An ultrathin sheet of V₂Te₃ [No. 12] (2 layers) was studied in r²SCAN+D3(BJ)+SOC, where its D(E) averaged from about 0.2 eV below to about 0.2 eV above E_F equals 0.556 states/eV per atom.